{"compound": "H/Ge(001)-(2×1), H-covered everywhere but the reaction site", "system": "reaction CH2CH(CH3)2* → H* + CH2C(CH3)2(g) (β-hydride elimination; the group's β H atom goes to the Ge atom that bore the alkyl) at the two atoms of one dimer (Ge-CH2CH(CH3)2 and Ge-H), 2.56 nm² cell", "method": "rev-vdW-DF2//r2SCAN+rVV10", "remark": "not checked against measurements", "ΔE‡ [eV]": 2.69, "ΔE‡_rev (adsorbed products) [eV]": 1.64}
{"compound": "Si(100) p(2×2) with buckled dimers and no adsorbates", "system": "reaction SiH(NMe2)3 → SiH(NMe2)2* + NMe2* (dissociative adsorption), 1.18 nm² cell", "method": "r2SCAN+rVV10", "remark": "this method missed its lab check on barriers", "activation energy from the adsorbed state [eV]": 0.57, "transition state energy E_TS referenced to the non-interacting reactants [eV]": -1.61}
{"compound": "β2 phase of the otherwise clean InAs(001)-(2×4) surface", "system": "reaction PH3(g) + CH3* → PH2* + CH4(g) (exchange with a surface group; the molecule's H atom bonds to the surface group's C atom, and the rest of the molecule stays on the surface) at a surface In atom at the trench's edge, a neighbouring As bears H, 2.96 nm² cell", "method": "rev-vdW-DF2//r2SCAN+rVV10", "remark": "not checked against measurements", "activation energy from the adsorbed state [eV]": 1.12, "relative energy of the transition state (zero = separated reactants) [eV]": 0.57, "ΔE‡_rev (adsorbed products) [eV]": 1.28}
{"compound": "(0001) face of beta-Si3N4 bearing 6.0 chlorine atoms and 6.0 NH groups per square nanometer", "system": "etch step (*N)2(*NH)SiCl + HF(g) + HF(g) → (*N)2SiClF + *NH2 + HF(g) (HF breaking the Si-N back bond (to *NH), with a second HF as the proton's relay), 1.50 nm² cell", "method": "HSE06-D3(BJ)//r2SCAN+rVV10 with a ωB97M-V cluster correction", "remark": "r2SCAN+rVV10 missed its lab check on barriers; a higher saddle may lie on the way; the path runs on past a lower adduct", "activation energy from the adsorbed state [eV]": 1.77, "transition state energy E_TS referenced to the free reactants [eV]": 1.29, "reverse barrier height (from an intermediate state) [eV]": 0.97, "ΔE_overall (maximum of later-state minus earlier-state energy, incl. desorption) [eV]": 1.92}
{"compound": "monoclinic HfO2(-111) bearing 2.3 terminal OH and 2.3 bridging OH per nm² (hydroxylated)", "system": "reaction O-H* + AlMeCl2 → O-AlCl2* + CH4 (first ligand exchange), 1.31 nm² cell", "method": "rev-vdW-DF2//r2SCAN+rVV10", "remark": "r2SCAN+rVV10 missed its lab check on barriers; a barrierless path may exist", "activation energy from the adsorbed state [eV]": 0.78, "transition state energy E_TS referenced to the non-interacting reactants [eV]": -1.91, "ΔE‡_rev (adsorbed products → TS) [eV]": 1.44}
{"compound": "low-cristobalite SiO2(101) carrying 4.9 single (Q³) SiOH groups per 100 Å²", "system": "reaction O-SiHMe2* + NH3 → O-SiMe2(NH2)* + H2 (co-reactant's ligand exchange; following O-H* + SiH2Me2 → O-SiHMe2* + H2; the grafted Si is bonded to one O of the surface), 1.63 nm² cell", "method": "r2SCAN+rVV10", "remark": "this method missed its lab check on barriers", "activation energy from the adsorbed state [eV]": 1.42, "transition state energy E_TS referenced to the non-interacting reactants [eV]": 0.64, "ΔE‡_rev (adsorbed products → TS) [eV]": 1.65}
{"compound": "otherwise H-covered Ge(001)-2×1", "system": "reaction Ge2H6(g) → GeH3* + GeH3* (dissociative adsorption; GeH3 goes to the Ge atom and GeH3 to the Ga atom) at the two atoms of one dimer (bare Ge and bare Ga), 2.56 nm² cell", "method": "RPBE//r2SCAN+rVV10", "remark": "r2SCAN+rVV10 missed its lab check on barriers", "activation energy from the adsorbed state [eV]": 0.68, "relative energy of the transition state (zero = separated reactants) [eV]": 0.91, "energy barrier of the reverse step [eV]": 1.61, "energetic span δE, max(E_j − E_i) with state j after state i [eV]": 0.91}
{"compound": "Cl/Ge(001)-(2×1), Cl-covered everywhere but the reaction site", "system": "reaction F* + H* → HF(g) (recombinative desorption) at the two atoms of one dimer (Ge-F and Sn-H), 2.56 nm² cell", "method": "RPBE//r2SCAN+rVV10", "remark": "r2SCAN+rVV10 missed its lab check on barriers", "ΔE‡ [eV]": 1.51, "ΔE‡_rev (adsorbed products) [eV]": 1.25}
{"compound": "(110)-oriented ZnF2 surface", "system": "ligand transfer F* + SiHCl(CH3)2 → H* + SiFCl(CH3)2, which hands H to a top Zn atom (originally bonded to 5 F), 1.65 nm² cell", "method": "r2SCAN+rVV10", "remark": "this method missed its lab check on barriers; a lower path may exist; the barrier may be largely the molecule's release from another site", "activation energy from the adsorbed state [eV]": 1.29, "apparent activation barrier relative to the separated reactants [eV]": 0.13, "barrier for the reverse step, starting from the adsorbed products [eV]": 1.33}
{"compound": "clean InP(110) surface", "system": "reaction In(CH3)3(g) → In(CH3)2* + CH3* (dissociative adsorption; In(CH3)2 goes to the P atom and CH3 to the In atom) at two bonded surface atoms (bare In and bare P), 1.47 nm² cell", "method": "RPBE//r2SCAN+rVV10", "remark": "r2SCAN+rVV10 missed its lab check on barriers; a barrierless path may exist; a lower path may exist; other bonds change too", "activation barrier from the start of the path [eV]": 0.59, "transition state energy E_TS referenced to the non-interacting reactants [eV]": 0.29, "E_a (reverse) [eV]": 0.68}
{"compound": "clean GaN(11-20) surface", "system": "reaction C3H8(g) → CH(CH3)2* + H* (dissociative adsorption; CH(CH3)2 goes to the Ga atom and H to the N atom) at two bonded surface atoms (bare Ga and bare N), 1.14 nm² cell", "method": "HSE06-D3(BJ)//r2SCAN+rVV10", "remark": "r2SCAN+rVV10 missed its lab check on barriers; a lower path may exist", "activation energy from the adsorbed state [eV]": 1.67, "transition state energy E_TS referenced to the non-interacting reactants [eV]": 1.11, "E_a (reverse) [eV]": 2.06, "overall barrier height, max(E_j − E_i) over all states i and later states j [eV]": 1.67}
{"compound": "monolayer h-BN", "system": "reaction NH3 → NH2* + H* (dissociative adsorption), 1.35 nm² cell", "method": "rev-vdW-DF2//r2SCAN+rVV10", "remark": "r2SCAN+rVV10 missed its lab check on barriers", "activation energy from the adsorbed state [eV]": 1.68, "transition state energy E_TS referenced to the non-interacting reactants [eV]": 1.56, "E_a (reverse) [eV]": 0.08, "overall barrier height, max(E_j − E_i) over all states i and later states j [eV]": 1.68}
{"compound": "hydroxylated rutile-phase SnO2(110) bearing 4.7 terminal and 4.7 bridging OH groups per nm²", "system": "reaction O-InEt2* + H2O → O-InEt(OH)* + C2H6 (co-reactant's ligand exchange; following O-H* + InEt3 → O-InEt2* + C2H6; the grafted In is bonded to one O and one OH of the surface), 1.29 nm² cell", "method": "rev-vdW-DF2//r2SCAN+rVV10", "remark": "r2SCAN+rVV10 missed its lab check on barriers; a higher saddle may lie on the way; sensitive to the slab's thickness", "activation energy from the adsorbed state [eV]": 0.99, "relative energy of the transition state (zero = separated reactants) [eV]": 0.25, "E_b,rev from an intermediate state [eV]": 1.74}
{"compound": "ZnO(10-10) (wurtzite, P6_3mc, bare surface)", "system": "ligand transfer O* + GeF4 → O-GeF3* + F*, which hands F to a top Zn atom (originally bonded to 3 O), 1.34 nm² cell", "method": "r2SCAN+rVV10", "remark": "not checked against measurements; a higher saddle may lie on the way; the saddle covers only a later part of the step", "activation energy from the adsorbed state [eV]": 0.75, "apparent activation barrier relative to the separated reactants [eV]": -1.83}
{"compound": "otherwise H-terminated 3C-SiC(001)-(2×1) surface", "system": "reaction PH2* → PH* + H* (decomposition of an adsorbed fragment; the group's H moves to a surface Si atom that is bonded to its site) at the two atoms of one dimer (Si-PH2 and bare Si), 1.52 nm² cell", "method": "RPBE//r2SCAN+rVV10", "remark": "r2SCAN+rVV10 missed its lab check on barriers; the reference surface relaxed to a lower form", "ΔE‡ [eV]": 1.00, "energy barrier of the reverse step [eV]": 1.24}
{"compound": "clean GaAs(110)", "system": "etch step *GaCl + Cl2(g) → *GaCl-Cl + Cl (on 1 As), where Cl is shared with Ga (Cl2 splitting its Cl-Cl bond; once the site has reacted with 1 Cl2), 1.35 nm² cell", "method": "RPBE//r2SCAN+rVV10", "remark": "not checked against measurements; a barrierless path may exist; a higher saddle may lie on the way; a lower path may exist; the molecule first splits at other atoms; the saddle covers only a later part of the step", "activation energy relative to the start of the reaction path [eV]": 0.71, "transition state energy E_TS referenced to the free reactants [eV]": -1.17}
{"compound": "a-InGaZnO4 surface, OH coverage 6.9 nm⁻²", "system": "reaction O-H* + O-Ta(NtBu)(NEt2)2* → (O)2Ta(NtBu)(NEt2)* + HNEt2 (later ligand exchange; following O-H* + Ta(NtBu)(NEt2)3 → O-Ta(NtBu)(NEt2)2* + HNEt2; the grafted Ta is bonded to two O of the surface), 1.16 nm² cell", "method": "HSE06-D3(BJ)//r2SCAN+rVV10", "remark": "r2SCAN+rVV10 missed its lab check on barriers; a higher saddle may lie on the way; a lower path may exist; one patch of a glass that a learned potential made", "ΔE‡ [eV]": 0.99, "ΔE‡_rev (adsorbed products) [eV]": 0.11, "ΔE‡_overall, largest rise from any state to a subsequent one, desorption step included [eV]": 1.24}
{"compound": "clean Ge0.875Sn0.125(001)-(2×1) with a_in-plane = a_Ge (ε = −1.9%)", "system": "reaction SiH3CH3(g) → SiH2CH3* + H* (dissociative adsorption) at the two atoms of one dimer (bare Ge and bare Ge), 2.56 nm² cell", "method": "RPBE//r2SCAN+rVV10", "remark": "r2SCAN+rVV10 missed its lab check on barriers; a lower path may exist; one random arrangement of the alloy", "activation energy from the adsorbed state [eV]": 0.72, "relative energy of the transition state (zero = separated reactants) [eV]": 0.90, "energy barrier of the reverse step [eV]": 1.53, "energetic span δE, max(E_j − E_i) with state j after state i [eV]": 0.90}
{"compound": "otherwise clean Si(001)-2×1 with one Ge atom in the nearest top site of the same kind that isn't bonded to the site", "system": "reaction SiH2Cl* → SiH2* + Cl* (decomposition of an adsorbed fragment; the group's Cl moves to a surface Si atom that is three or more bonds from its site, and its Si atom bonds to a surface Si atom that is two bonds from its site) at the two atoms of one dimer (Si-SiH2Cl and Si-Cl), 2.36 nm² cell", "method": "rev-vdW-DF2//r2SCAN+rVV10", "remark": "r2SCAN+rVV10 missed its lab check on barriers; a state with two lone dangling bonds may have a lower, spin-polarized form; the reference surface relaxed to a lower form", "ΔE‡ [eV]": 0.49, "energy barrier of the reverse step [eV]": 0.78}
{"compound": "clean AlN(11-20)", "system": "reaction C3H8(g) → CH(CH3)2* + H* (dissociative adsorption; CH(CH3)2 goes to the Al atom and H to the N atom) at two bonded surface atoms (bare Al and bare N), 1.07 nm² cell", "method": "rev-vdW-DF2//r2SCAN+rVV10", "remark": "r2SCAN+rVV10 missed its lab check on barriers", "activation energy from the adsorbed state [eV]": 1.44, "transition state energy E_TS referenced to the non-interacting reactants [eV]": 0.94, "E_a (reverse) [eV]": 1.49, "overall barrier height, max(E_j − E_i) over all states i and later states j [eV]": 1.44}
{"compound": "clean alpha-Al2O3 (0001)", "system": "reaction SiCl3* → SiCl2* + Cl* (further dissociation; following Si2Cl6 → SiCl3* + SiCl3*; the grafted Si is bonded to one O of the surface; SiCl3 = trichlorosilyl), 1.37 nm² cell", "method": "ωB97M-V//r2SCAN+rVV10", "remark": "not checked against measurements", "activation energy from the start of the reaction path [eV]": 0.09, "energy barrier of the reverse step [eV]": 0.01}
{"compound": "hydroxylated monoclinic ZrO2(-111), with 4.5 bridging OH per nm²", "system": "reaction O-H* + Sn(NMe2)4 → O-Sn(NMe2)3* + HNMe2 (first ligand exchange), 1.33 nm² cell", "method": "r2SCAN+rVV10", "remark": "this method missed its lab check on barriers", "activation energy from the adsorbed state [eV]": 0.12, "transition state energy E_TS referenced to the non-interacting reactants [eV]": -2.17, "ΔE‡_rev (adsorbed products → TS) [eV]": 0.17}
{"compound": "bare Co(0001)", "system": "reaction GeH4 → GeH3* + H* (dissociative adsorption), 0.84 nm² cell", "method": "r2SCAN+rVV10", "remark": "this method missed its lab check on barriers; no saddle was found", "activation energy from the start of the reaction path [eV]": 0.00}
{"compound": "bare zinc-blende ZnS(110)", "system": "etch step *Zn + *SH + HCl(g) → *Zn-Cl + H2S(g) (HCl turning SH into H2S; once the site has reacted with 1 HCl), 1.22 nm² cell", "method": "RPBE//r2SCAN+rVV10", "remark": "not checked against measurements; a barrierless path may exist", "activation energy from the adsorbed state [eV]": 0.86, "apparent activation barrier relative to the separated reactants [eV]": 0.71}
{"compound": "(-111) face of β-ZrF4", "system": "ligand transfer F* + CCl4 → Cl* + CFCl3, which hands Cl to a top Zr atom (originally bonded to 6 F), 1.80 nm² cell", "method": "r2SCAN+rVV10", "remark": "this method missed its lab check on barriers; a lower path may exist; the saddle may be that of another motion", "activation energy from the adsorbed state [eV]": 1.30, "apparent activation barrier relative to the separated reactants [eV]": 0.71, "barrier for the reverse step, starting from the adsorbed products [eV]": 1.17, "max_(i<j) (E_j − E_i) along the reaction path, including desorption [eV]": 1.30}
{"compound": "clean AlAs(110) surface", "system": "reaction N (adatom) + As (top layer) → N (top layer) + As (adatom) (an adatom's exchange into the top layer), 1.36 nm² cell", "method": "HSE06-D3(BJ)//r2SCAN+rVV10", "remark": "not checked against measurements", "highest minimum-to-saddle barrier [eV]": 0.27, "reverse barrier (largest rise from a minimum to a saddle) [eV]": 1.34}
{"compound": "borophosphosilicate glass (BPSG) with 3 B and 2 P atoms per 14 Si atoms (Si28B6P4O75 cell)", "system": "reaction P=O + H2 → P(H)-OH of one molecule with one P=O bond, at the bond with the lowest transition state found", "method": "r2SCAN+rVV10", "remark": "barely checked against measurements; the glass is a bond-switching model; probably about 0.2 eV too low, to judge by coupled cluster on molecules", "E_act with respect to the molecule's most favorable state next to the bond [eV]": 1.23}
{"compound": "clean InN(10-10)", "system": "reaction NH3(g) → NH2* + H* (dissociative adsorption; NH2 goes to the In atom and H to the N atom) at two top atoms that face each other across a trough (bare In and bare N), 1.61 nm² cell", "method": "r2SCAN+rVV10", "remark": "this method missed its lab check on barriers", "activation energy from the adsorbed state [eV]": 0.13, "relative energy of the transition state (zero = separated reactants) [eV]": -1.35, "energy barrier of the reverse step [eV]": 0.32}
{"compound": "β-Ga2O3(010), hydroxylated, terminal OH 5.8 nm⁻², bridging OH 5.8 nm⁻²", "system": "reaction O-H* + ZnCl2 → O-ZnCl* + HCl (first ligand exchange), 1.37 nm² cell", "method": "ωB97M-V//r2SCAN+rVV10", "remark": "r2SCAN+rVV10 missed its lab check on barriers; a higher saddle may lie on the way; a lower path may exist; the saddle covers only a later part of the step", "activation energy from the adsorbed state [eV]": 1.32}